optB88-vdW predicts that a Mo_W[0] center (site 1 of 2) in NbW₂MoTe₈ (space group P3m1) (36-atom simulation cell) has a mean density of states in a window of roughly ±0.4 eV centred on E_F of 0.330 states/eV per atom.